Calculated properties

crystal; symmetry; case; theory; remark; result
zinc-blende CdS; -; (110) surface; RPBE; relaxed again to a volume 8% larger than its try's; H adsorption energy (RPBE) 1.15 eV
Y16NiRu15O48 (yttrium nickel ruthenium oxide); P-1, triclinic; -; HSE06; -; computed band-gap energy 0.34 eV
LuBi7Zn16V8O48; P1; -; HSEsol; -; "computed band gap with SOC 4.08 eV; D_calc 6.36 g cm⁻³; energy relative to the most stable decomposition products 22 meV per atom"
SrMg2N2 (strontium magnesium nitride); P-3m1, trigonal; -; r2SCAN+rVV10; -; K0 104 GPa
Fe2P-type Pt2Ge; -; -; r2SCAN+rVV10; -; enthalpy of formation -0.36 eV per atom
LiDy2Ir2; Immm; -; r2SCAN; -; volume 19.6 Å^3/atom
In3CrO6 (indium chromium oxide); R-3, rhombohedral; -; r2SCAN+U+rVV10; the magnetic order is undecided; "maximum magnetic moment on an individual atom 2.47 μB; magnetization 0.00 T; energy by which FM order is favored over the best competing order -2 meV per magnetic atom"
PbMg18Hg17S36 (lead magnesium mercury sulfide); C2, monoclinic; -; r2SCAN; -; net magnetic moment μ 0.00 μB/atom
Cd3O2S; Cc, monoclinic; -; r2SCAN+rVV10; -; K0 91 GPa
LaCuCdP2; P3m1; -; the study of doping limits (r2SCAN, against HSE06's band edges); -; "E_CBM − E_pin for n-type doping -0.098 eV; EF − EV at the p-type doping limit 0.39 eV"
Sc3Ge (scandium germanide); P42/n, tetragonal; -; r2SCAN; the magnetic order is undecided; net magnetic moment μ 0.37 μB/atom
La3SnO6; R-3; -; r2SCAN; -; net magnetic moment μ 0.00 μB/atom
ZnCd8Be7Si16As32; I-4, tetragonal; (102) surface; r2SCAN; -; surface energy σ 0.75 J m⁻²
Ni2TiSi (nickel titanium silicide); Fm-3m, cubic; (331) surface, ISPIN = 1; r2SCAN; -; surface energy σ 2.01 J m⁻²
GaZnAsS; Pca21, orthorhombic; (010) surface, against: water; HSE06, as a correction to r2SCAN+rVV10; -; "HSE06 ionisation potential (IP) 5.63 eV; depth of the HSE06 conduction band minimum below the vacuum level 3.14 eV"
AgAuTeSe3; P21/m; -; r2SCAN+rVV10; -; "D_calc 7.43 g cm⁻³; energy relative to the most stable decomposition products 36 meV per atom; cohesive energy of the solid 3.00 eV per atom"